Computed values

r2SCAN+rVV10//rev-vdW-DF2 run on MoO2Cl2* on Si-precovered Mo(321), 5.4 Si nm⁻², slab area 1.11 × 10⁻¹⁴ cm² per cell (remark: the same calculation in rev-vdW-DF2 missed its lab check on clean surfaces; it may split as it lands) finished: E_ads (negative if bound) = -4.35 eV
HSE06-D3//r2SCAN+rVV10 run on CF4 adsorbed on Ge(100)-(2×1) with one OH and one H per dimer, all OH on the same side of the row, coverage 0.78 × 10¹⁴ cm⁻², molecular state (remark: not checked against measurements) finished: adsorption energy E_ads (negative = exothermic) = -0.17 eV
RPBE//rev-vdW-DF2 run on CO-precovered Ru(0001) (5.9 CO per nm²) with adsorbed CH3, slab area 1.02 × 10⁻¹⁴ cm² per cell (remark: the same calculation in rev-vdW-DF2 missed its lab check on clean surfaces) finished: E_ads (negative if bound) = -1.67 eV, ΔE_ads relative to the clean surface (positive = weaker adsorption) = 0.11 eV
optB88-vdW//rev-vdW-DF2 run on CH3CH2I* on Cl-precovered Ir(111), 7.8 Cl nm⁻², slab area 1.03 × 10⁻¹⁴ cm² per cell (remark: the same calculation in rev-vdW-DF2 missed its lab check on clean surfaces; the search may have missed a lower arrangement of the layer) finished: E_ads (negative if bound) = -0.54 eV, ΔE_ads relative to the clean surface (positive = weaker adsorption) = 0.59 eV
rev-vdW-DF2 run on N2H4 adsorbed on a (211) rhodium surface already carrying 1.7 ethylcyclopentadienyl ligands per square nanometer, slab area 1.78 × 10⁻¹⁴ cm² per cell (remark: this method missed its lab check on clean surfaces) finished: E_ads (negative if bound) = -1.46 eV